Calculated properties

Within r2SCAN+rVV10 shifted to the HSE06 gap, AlP₃N₃HBr₄Cl₆ (space group P1̄) is found to have a threshold energy for direct absorption of 1 per micrometer of 4.66 eV, a calculated absorption onset relative to the band gap of 0.02 eV, a threshold energy for direct absorption of 10 per micrometer of 6.59 eV, an α_dir(589 nm) of 0.00 per μm and an ideal solar cell efficiency for a 0.5 μm thick absorber with direct absorption only of 0.0 %.
Within r2SCAN+rVV10 shifted to the HSE06 gap, ZrCl4 (space group P2/c) is found to have a threshold energy for direct absorption of 1 per micrometer of 4.89 eV, a calculated absorption onset relative to the band gap of 0.11 eV, a threshold energy for direct absorption of 10 per micrometer of 5.05 eV, an α_dir(589 nm) of 0.00 per μm and an ideal solar cell efficiency for a 0.5 μm thick absorber with direct absorption only of 0.0 %.
Rb₂Mg(H₂P₂O₇)₂·2H₂O (space group P1̄) was studied in r2SCAN shifted to the HSE06 gap, where its threshold energy for direct absorption of 1 per micrometer equals 8.20 eV, its calculated absorption onset relative to the band gap equals 0.91 eV, its threshold energy for direct absorption of 10 per micrometer equals 9.18 eV, its α_dir(589 nm) equals 0.00 per μm and its ideal solar cell efficiency for a 0.5 μm thick absorber with direct absorption only equals 0.0 %.
Ba₃PbBr₈ (space group I4/mmm) was studied in r2SCAN shifted to the HSE06 gap + SOC, where its threshold energy for direct absorption of 1 per micrometer equals 3.87 eV, its calculated absorption onset relative to the band gap equals 0.01 eV, its threshold energy for direct absorption of 10 per micrometer equals 4.00 eV, its α_dir(589 nm) equals 0.00 per μm and its ideal solar cell efficiency for a 0.5 μm thick absorber with direct absorption only equals 0.1 %.
Within r2SCAN shifted to the HSE06 gap, AcSeF (space group P6₃/mmc) is found to have a threshold energy for direct absorption of 1 per micrometer of 3.09 eV, a calculated absorption onset relative to the band gap of 0.09 eV, a threshold energy for direct absorption of 10 per micrometer of 4.26 eV, an α_dir(589 nm) of 0.00 per μm and an ideal solar cell efficiency for a 0.5 μm thick absorber with direct absorption only of 3.5 %.
BaCa3Si10O6N12 (space group P1) was studied in r2SCAN shifted to the HSE06 gap, where its threshold energy for direct absorption of 1 per micrometer equals 6.16 eV, its calculated absorption onset relative to the band gap equals 1.52 eV, its threshold energy for direct absorption of 10 per micrometer equals 6.73 eV, its α_dir(589 nm) equals 0.00 per μm and its ideal solar cell efficiency for a 0.5 μm thick absorber with direct absorption only equals 0.0 %.
SrTeF₆ (space group C2/m) was studied in r2SCAN shifted to the HSE06 gap, where its threshold energy for direct absorption of 1 per micrometer equals 5.03 eV, its calculated absorption onset relative to the band gap equals 0.10 eV, its threshold energy for direct absorption of 10 per micrometer equals 5.07 eV, its α_dir(589 nm) equals 0.00 per μm and its ideal solar cell efficiency for a 0.5 μm thick absorber with direct absorption only equals 0.0 %.
Within r2SCAN+U shifted to the HSE06 gap, CoAlPaO₆ (space group P312) is found to have a threshold energy for direct absorption of 1 per micrometer of 2.90 eV, a calculated absorption onset relative to the band gap of 0.07 eV, a threshold energy for direct absorption of 10 per micrometer of 3.20 eV, an α_dir(589 nm) of 0.00 per μm and an ideal solar cell efficiency for a 0.5 μm thick absorber with direct absorption only of 5.5 %.